DFT results

With r2SCAN+rVV10, we obtain for the etch step (*O)2SiF2 + PF5(g) → (*O)SiF3 + *OPF4 (PF5 breaking the Si-O back bond; once the site has reacted with 1 HF) on amorphous SiO$_2$ with a surface OH concentration of 4.1 × 10¹⁴ cm⁻² (cleavage of the 1.59 Å bond of the Si initially coordinated by F at 1.57 and 1.58 Å and O at 1.59 and 1.61 Å, cell area 1.45 nm²) (remark: one patch of a glass that a learned potential made; one site of one small amorphous model; the surface is metastable, as it has a lower form) a change in the cell's outward dipole (with the products adsorbed, from the surface before the step) of -0.14 e Å.
With r2SCAN meta-GGA, we obtain for the asymmetric 27.8° grain boundary (2 -8 7)/(-10 4 1) (Σ13) in fluorite PtAl2 (remark: may depend on the cell's size) an excess volume per area of -0.15 Å, a shortest Al-Al distance of 2.58 Å, a shortest Al-Pt distance of 2.40 Å and a shortest Pt-Pt distance of 2.70 Å.
With rev-vdW-DF2, we obtain for the elementary step CH$_2$C(CH)CCH* → CH$_2$C(C)CCH* + H* on the Ru/Si-terminated (110) surface of RuSi in the CsCl structure type (remark: this method missed its lab check; the surface itself rearranges) an activation barrier from the adsorbed reactant of 1.05 eV.
Calculations on wurtzite Al$_{0.75}$Sc$_{0.25}$N doped with Zn on 6.25% of cation sites and charge-compensated by vacancies on 2.08% of the N sites (unstressed, disorder represented by a single Al$_{33}$Sc$_{12}$Zn$_3$N$_{47}$ quasirandom cell) with r2SCAN+rVV10 yield a density of 3.464 g/cm³, an effective polar phonon frequency (perpendicular to c) of 609 cm-1 and an effective polar phonon frequency (along c) of 520 cm-1.
Calculations on Ru_2 cluster adsorbed on Ta(110) (most stable cluster geometry obtained, surface reaction not included) with RPBE (remark: the same calculation in r2SCAN+rVV10 missed its lab check) yield a binding energy per atom against isolated adatoms (positive if bound) of -0.14 eV, an energy to detach one atom as an isolated adatom of -0.28 eV, an energy per atom relative to the bulk metal of -0.29 eV and a binding energy per atom against free atoms (positive if bound) of 6.27 eV.
Calculations on the dissociation of [Co(C$_2$HO$_4$)(H$_2$O)$_5$]⁺ into [Co(C$_2$O$_4$)(H$_2$O)$_4$], H$_2$O and H⁺ in water (ligand, in any protonation state: oxalate) with ωB97M-V/SMD//B3LYP-D4 with 12 explicit outer waters (remark: this method missed its lab check; the method's mean absolute error on like measurements is 1.6 log units) yield a pKa at 25 °C of -1.7 and a standard Gibbs energy of reaction at 25 °C of -9.6 kJ/mol.
With HSE06 hybrid DFT, we obtain for a Be atom occupying a Ga lattice site in wurtzite GaN (in the q = -1 charge state) an on-site force constant of Be (softest direction) of 9.6 eV/Å², an on-site force constant of Be (intermediate direction) of 9.8 eV/Å² and an on-site force constant of Be (stiffest direction) of 9.8 eV/Å².
With HSE06 hybrid DFT, we obtain for a Si vacancy with added 2 H near the interface of SiO2 on Si(001) (model 3) (3.4 Å into the Si from interface 1) (remark: one site in one model; one charge is only metastable; includes a wider rearrangement of the stack; this method missed its lab check) a transition level above valence band of Si (+1/0) of -0.03 eV.
With a mean-field microkinetic model on RPBE//rev-vdW-DF2 (worse than guessing on published processes), we obtain for thermal-mode ALD Mo on Mo(110) (precursor: Mo(CH$_2$CHCHCH$_2$)$_3$, co-reactant: H$_2$) (doses: 10 Pa for 2 s then 100 Pa for 10 s, with 5 s purges) (remark: this model missed its lab check; the precursor already loosens a ligand as it lands; the model has no sink for the precursor's carbon, so any that stays limits growth; no growth of Mo, with solid C favoured; that may be false, as this functional puts deposition too far uphill) a net Mo growth per cycle (200 °C) of 0.00 atoms/nm², a net Mo growth per cycle (300 °C) of 0.00 atoms/nm² and a net Mo growth per cycle (400 °C) of 0.015 atoms/nm².
Calculations on Pt(CH$_2$CHCH$_2$)$_2$ + NH$_3$ → PtH(CH$_2$CHCH$_2$)$_2$(NH$_2$) (gas phase, oxidative addition) with r2SCAN-D4//ωB97X-D3(BJ) (remark: the same calculation in ωB97M-V missed its lab check on activation energies) yield an activation enthalpy at 298 K (from separated reactants, singlet path) of 153.6 kJ/mol.
With r2SCAN + a Boltzmann size-effect model, we obtain for hexagonal Cu$_3$Sn (P6$_3$/mmc) (single-crystalline, (10$\bar{1}$1) top surface, I ∥ [$\bar{1}$2$\bar{1}$0], specularity parameter p = 0 at all surfaces) (remark: not checked against measurements; its bulk resistivity comes from a calculation that missed its lab check) a square-wire resistivity at 295 K (5 nm wide) of 23.2 μΩ cm, a square-wire resistivity at 295 K (10 nm wide) of 15.7 μΩ cm and a square-wire resistivity at 295 K (20 nm wide) of 11.7 μΩ cm.
Calculations on bulk Si (Fd-3m) containing Ge_Si defects at a site fraction of 0.781% (3.9×10²⁰ cm⁻³) (periodic neutral impurities, r2SCAN lattice of the undoped host, spin-orbit coupling neglected) with TASK on r2SCAN geometries (remark: not checked against measurements) yield a dopant scattering potential for electrons (rms matrix element times cell volume, between states 0.58 Å⁻¹ apart and 0.04 eV from the band edge) of 16 eV Å³.
With ωB97M-V//ωB97X-D3(BJ), we obtain for the gas-phase dissociative electron attachment e⁻ + PhNO2 → C6H4NO2 (SMILES O=[N+]([O-])c1[c]cccc1) + H⁻ (parent molecule: nitrobenzene) (remark: not checked against measurements) a thermochemical threshold energy at 0 K of 4.19 eV.
Calculations on gaseous Si(SiCl3)(NMe2)3 with PBE0-D3(BJ) yield a Si-Si distance (centre to ligand) of 2.371 Å, a Si-N distance (centre to ligand) of 1.705 Å, an intrinsic atomic orbital charge on the central Si of 1.20 e and a Bader charge on the central Si of 2.93 e.
Calculations on the reaction SiH2OC(CH3)(CHC(CH3)(O))* → acac* + SiH2* on Si-terminated IrSi(011) (axes b < a < c) (acac: acetylacetonate) with rev-vdW-DF2 (remark: the saddle is mainly another motion than the bond's breaking) yield a O-Si distance in the transition state (breaking bond) of 1.89 Å, a magnitude of the transition state's imaginary frequency (rigid slab) of 17 cm-1, a net Bader charge on the adsorbate in the transition state of -0.25 e and a zero-point correction to the forward barrier of -0.06 eV.
Calculations on an As vacancy in zincblende GaAs (F$\bar{4}$3m) (charge 0, spin 1/2, about Cs symmetry, nucleus: As with 4 Ga at 2.44 to 2.48 Å, 2.48 Å from the atom with the most spin, mean of 2 alike) with DD-PBE0 on HSE06 geometries (remark: this charge is never the stable one; the isotropic part lacks core polarization) yield an isotropic ⁷⁵As hyperfine coupling a of 116 MHz and an axial ⁷⁵As hyperfine coupling b (A∥ = a + 2b) of 16.8 MHz.
Calculations on a Mo atom occupying an Y lattice site in YAG (Y$_3$Al$_5$O$_{12}$) with r2SCAN with HSE06 band edges yield a zero phonon line (hole capture at charge 0) of 4.03 eV, a relaxation energy (hole capture at charge 0) of 1.30 eV, a mean phonon energy (hole capture at charge 0) of 57 meV, a lower bound on the Huang Rhys factor (hole capture at charge 0) of 23.0, a classical barrier to nonradiative capture (hole capture at charge 0) of 1.43 eV and an emission width at 300 K (hole capture at charge 0) of 0.72 eV.
With r2SCAN meta-GGA, we obtain for the Σ5 (740)/(810)[001] asymmetric tilt grain boundary in fcc Rh a radius of the largest interstitial hole, to the nearest nucleus of 2.19 Å.
With r2SCAN meta-GGA, we obtain for Hf$_{0.5}$Zr$_{0.5}$O$_2$:Lu (Pca2₁, 6.25% cation-site substitution, 1.56% of O sites vacant for charge balance) (fully relaxed, one Hf$_{15}$Zr$_{15}$Lu$_2$O$_{63}$ special quasirandom structure (SQS), single-domain, x_1 along the long axis and x_3 along P, with P referenced to fluorite) (remark: not checked against measurements) a piezoelectric constant d33 of -1.5 pm/V, a piezoelectric constant d31 of -2.8 pm/V, a piezoelectric constant d32 of -2.3 pm/V, a piezoelectric constant d15 of -2.9 pm/V, a piezoelectric constant d24 of 7.6 pm/V and a piezoelectric constant d33,f of a clamped film (along c) of -3.06 pm/V.
With r2SCAN molecular dynamics, we obtain for one impact of a neutral 15 eV Ar atom on surface-fluorinated monoclinic HfO$_2$($\bar{1}$11) (F areal density 18.3 nm⁻²) (incident along the normal, aimed at a point 0.1 Å from the highest atom, which is F, on a line that passes 0.08 Å from F 1.8 Å above the top and 0.69 Å from Hf at the top, slab at 0 K) (remark: the total energy wasn't well conserved; one trajectory, not a mean) a greatest recoil energy of any of the slab's O atoms of 0.40 eV, a greatest recoil energy of any of the slab's Hf atoms of 3.27 eV and a greatest recoil energy of any of the slab's F atoms of 7.19 eV.
Calculations on the A step (close-packed, with a square microfacet) on the (111) surface of Al3Sc (L12 structure, unreconstructed, one layer high, from the vicinal (112) surface with terraces 6.7 Å wide, lowest-energy edge termination in PBEsol at midway chemical potentials, whose least coordinated atom is Sc with 7 neighbours, with 0.33 more Sc atoms per period than the crystal and its terraces would have) with RPBE on rescaled PBEsol geometries (remark: the same calculation in r2SCAN+rVV10 missed its lab check) yield a step formation energy per period (chemical potentials midway between the pure elements' limits) of 433 meV, a step formation energy per length (chemical potentials midway between the pure elements' limits) of 74.0 meV/Å, a step formation energy per period (Al-rich, at pure Al's chemical potential) of 723 meV and a step formation energy per period (Sc-rich, at pure Sc's chemical potential) of 144 meV.
With r2SCAN meta-GGA, we obtain for an interstitial Al atom in diamond cubic Si (lowest-energy structure taken separately for each charge) a relaxation volume (charge +1, Fermi level at the valence band top) of 11.9 Å³, a relaxation volume (charge +1, Fermi level at the conduction band bottom) of 9.1 Å³, a slope of the formation energy with tensile biaxial strain in the (001) plane (charge +1, Fermi level at the valence band top) of -91 meV/% and a slope of the formation energy with tensile strain under uniaxial stress along [110] (charge +1, Fermi level at the valence band top) of -43 meV/%.
Calculations on interstitial O in amorphous InGaZnO4 (cooled at 270 K/ps) (at a site where it rests at charge 0 as a peroxide ion, with O bonded to Zn at 2.00 Å, In at 2.09 Å, and O bonded to In at 2.12 Å, Zn at 2.27 Å, Zn at 2.32 Å, Fermi level at the conduction band minimum, against ½O2) with HSE06 hybrid DFT (remark: a learned potential made the glass; not checked against measurements, and a related check on crystals missed; one site in one model) yield a formation energy (charge 0) of 0.80 eV.
Calculations on the reaction MoO2Cl2 → MoOCl2* + O* at a full inhibitor layer of ethanol (bound by EtOH → C2H5O* + ½ H2; 5.7 per nm²), less one molecule per cell, on clean ruthenium (0001) surface (slab cell with a surface area of 1.57 nm²) with r2SCAN+rVV10 (remark: the inhibitors move aside, over an unknown barrier) yield a Bader charge of the reacting Mo atom at the transition state of 2.22 e and a Bader charge of the reacting O atom at the transition state of -1.03 e.